Calculated properties

Pb3CdSe4 (space group Amm2), at 1 GPa | HSE06 (remark: doubtful) | k (589 nm) 0.998